Computed values

Calculations on a 2D sheet of Ga2SeS with CHGNet 0.3.0 (machine-learned potential) yield a lowest q = 0 optical phonon frequency ν_opt (minus sign if imaginary) of 15.83 cm-1.